Calculated properties

crystal & symmetry & case & theory & V/N [Å³ per atom] \\
\hline
SiGe5Sb8 & Pm & - & PET-OMat-S (machine-learned potential) & 31.8 \\
BST 50/50 & Fm-3m & (001) in-plane biaxial strain of +1.5% & MACE-MPA-0 (machine-learned potential) & 12.9 \\